When Ba₂GaSe₃ (C2/m) is calculated with r²SCAN, the energy of formation is -1.8 eV per atom.
When RaBaCaIrO₆ (F4̄3m) is calculated with r²SCAN, the magnetisation is 0.00 T.
When V₆SnSb (Pm3̄) is calculated with r²SCAN, the volume is 15 Å³ per atom.
We ran HSE06 on Ra2LaNbO6 (C2/m) (no spin) and found that its volume is 17 Å³ per atom.
When Mg₄NiMn₃O₈ (C222) is calculated with HSE06, the volume is 10 Å³ per atom.
We ran r²SCAN+rVV10 on Mg₂SnPBr₃ (P3̄m1) and found that its calculated least direct gap is 1.48 eV.
When CuAl₂Sn₂P₅ (C2) is calculated with r²SCAN+rVV10, the calculated band gap is 1.1 eV.
When TiMnH (Pmma) is calculated with r²SCAN, the largest atomic moment is 2.89 μB, the magnetisation is 0.00 T and the size of the spin polarisation at Fermi level is 0.00 %.